C7H7NO2S [P21/c] by r2SCAN+rVV10 => n(N 2p) per atom summed over filled states 1.9, DOS-weighted average of E − E_VBM over occupied N 2p states -7.77 eV, n(S 3p) per atom summed over filled states 3.7, DOS-weighted average of E − E_VBM over occupied S 3p states -3.32 eV
TiTaVIr [Pmmm] by r2SCAN => n(Ti 3d) per atom summed over filled states 2.9, centre of gravity of the occupied Ti 3d states with respect to the Fermi energy -2.14 eV, n(Ta 5d) per atom summed over filled states 4.1, centre of gravity of the occupied Ta 5d states with respect to the Fermi energy -2.66 eV, n(V 3d) per atom summed over filled states 4.0, centre of gravity of the occupied V 3d states with respect to the Fermi energy -1.33 eV
Y2Mn3Al9 [Cmcm] by r2SCAN => n(Y 4d) per atom summed over filled states 2.4, centre of gravity of the occupied Y 4d states with respect to the Fermi energy -2.40 eV, n(Mn 3d) per atom summed over filled states 5.8, centre of gravity of the occupied Mn 3d states with respect to the Fermi energy -2.72 eV, n(Al 3p) per atom summed over filled states 2.2, centre of gravity of the occupied Al 3p states with respect to the Fermi energy -3.48 eV
TlScMo2O8 [P-3m1] by r2SCAN => n(Mo 4d) per atom summed over filled states 3.4, DOS-weighted average of E − E_VBM over occupied Mo 4d states -3.60 eV, n(O 2p) per atom summed over filled states 4.8, DOS-weighted average of E − E_VBM over occupied O 2p states -1.89 eV
Sc4GeAsSe2 [P2/m] by r2SCAN => n(Sc 3d) per atom summed over filled states 1.8, centre of gravity of the occupied Sc 3d states with respect to the Fermi energy -3.01 eV, n(Ge 4s) per atom summed over filled states 1.4, centre of gravity of the occupied Ge 4s states with respect to the Fermi energy -8.74 eV, n(Ge 4p) per atom summed over filled states 3.4, centre of gravity of the occupied Ge 4p states with respect to the Fermi energy -2.17 eV
K2BeS2 [Ibam] by r2SCAN => n(K 3p) per atom summed over filled states 6.0, DOS-weighted average of E − E_VBM over occupied K 3p states -13.31 eV, n(S 3p) per atom summed over filled states 5.0, DOS-weighted average of E − E_VBM over occupied S 3p states -1.49 eV
ZrTi5 [Cmmm] by r2SCAN => n(Zr 4d) per atom summed over filled states 3.4, centre of gravity of the occupied Zr 4d states with respect to the Fermi energy -1.44 eV, n(Ti 3d) per atom summed over filled states 2.9, centre of gravity of the occupied Ti 3d states with respect to the Fermi energy -1.20 eV
YbAuIn2 [Cmcm] by r2SCAN => n(In 5s) per atom summed over filled states 1.0, centre of gravity of the occupied In 5s states with respect to the Fermi energy -6.02 eV, n(In 5p) per atom summed over filled states 2.2, centre of gravity of the occupied In 5p states with respect to the Fermi energy -3.09 eV
Ta2NbBe9 [R-3m] by r2SCAN => n(Ta 5d) per atom summed over filled states 3.8, centre of gravity of the occupied Ta 5d states with respect to the Fermi energy -1.88 eV, n(Nb 4d) per atom summed over filled states 4.1, centre of gravity of the occupied Nb 4d states with respect to the Fermi energy -1.95 eV
ScMgSn3 [Pbcm] by r2SCAN => n(Sc 3d) per atom summed over filled states 2.0, centre of gravity of the occupied Sc 3d states with respect to the Fermi energy -1.64 eV, n(Sn 5s) per atom summed over filled states 1.6, centre of gravity of the occupied Sn 5s states with respect to the Fermi energy -7.23 eV, n(Sn 5p) per atom summed over filled states 2.9, centre of gravity of the occupied Sn 5p states with respect to the Fermi energy -2.88 eV
Y10Au3As8O10 [I4] by r2SCAN => n(Y 4d) per atom summed over filled states 1.3, centre of gravity of the occupied Y 4d states with respect to the Fermi energy -5.00 eV, n(Au 5d) per atom summed over filled states 9.5, centre of gravity of the occupied Au 5d states with respect to the Fermi energy -5.75 eV, n(As 4s) per atom summed over filled states 1.7, centre of gravity of the occupied As 4s states with respect to the Fermi energy -11.29 eV
Y6AgAl5 [Cmmm] by r2SCAN => n(Y 4d) per atom summed over filled states 2.2, centre of gravity of the occupied Y 4d states with respect to the Fermi energy -1.98 eV, n(Ag 4d) per atom summed over filled states 9.7, centre of gravity of the occupied Ag 4d states with respect to the Fermi energy -5.03 eV, n(Al 3p) per atom summed over filled states 2.3, centre of gravity of the occupied Al 3p states with respect to the Fermi energy -2.04 eV